Simulation summary

crystal  symmetry  theory  remark  energy of mixing from LiZnP and LiZnAs in the F-43m structure [meV/atom]
Li2Zn2AsP  P-4m2  LAK  doubtful: it includes the strain energy of another functional's geometry  3.578